{"compound": "cubic Y₂O₃", "space_group": "Ia3̄, #206", "system": "Ge_Y-V_O pair, charge -1, on the Y site with 6 O at 2.25 to 2.33 Å, atom: Ge with 2 O at 1.91 to 1.92 Å and 2 Y at 3.00 to 3.01 Å, part of the defect", "method": "HSE06 ΔSCF on r²SCAN geometries", "remark": "such values missed their lab check", "Ge 2p core-level binding energy shift relative to substitutional Ge on the Y site in charge state +1 [eV]": -2.94}
{"compound": "Si₀.₅Ge₀.₅ grown pseudomorphically on Si(001)", "system": "Ge atom (bonded to 1 Si at 2.40 Å and 2 Ge at 2.45 to 2.60 Å; 2.1 Å from the defect's centre; 4.9 Å into the Si0.5Ge0.5 from the interface) at a Ge vacancy (charge 0; 3.5 Å into the Si0.5Ge0.5 from the interface) in a stack", "method": "PBEsol ΔSCF on HSE06 geometries", "remark": "atoms' shifts narrowly missed their lab check; one small model of the interface", "Ge 2p BE shift vs. the same atom without the defect [eV]": -0.23, "ΔEB^initial(Ge 2p) vs. the same atom without the defect [eV]": 0.05, "final-state term of ΔEB(Ge 2p) relative to the same atom in the defect-free model [eV]": -0.28}
{"compound": "wurtzite AlN", "space_group": "P63mc", "system": "Ge on Al's site next to a vacancy of N, charge -2, atom: Ge with 3 N at 2.34 to 2.86 Å and 4 Al at 2.36 to 2.89 Å, part of the defect", "method": "r²SCAN ΔSCF", "remark": "such values missed their lab check", "Ge 2p core-level binding energy shift relative to substitutional Ge on the Al site in charge state +1 [eV]": -4.55, "initial-state Ge 2p binding-energy shift with respect to the Ge_Al defect with charge +1 [eV]": -3.70, "final-state screening term in ΔEB(Ge 2p) relative to Ge_Al(q = +1) [eV]": -0.85}
{"compound": "m-ZrO₂", "system": "Ge_Zr-Y_Zr pair, charge -1, atom: Ge with 6 O at 1.85 to 2.11 Å, part of the defect", "method": "r²SCAN ΔSCF", "remark": "such values missed their lab check", "Ge 2p core-level binding energy shift relative to substitutional Ge on the Zr site in charge state 0 [eV]": -0.23, "initial-state Ge 2p binding-energy shift with respect to the Ge_Zr defect with charge 0 [eV]": -0.25, "final-state screening term in ΔEB(Ge 2p) relative to Ge_Zr(q = 0) [eV]": 0.02}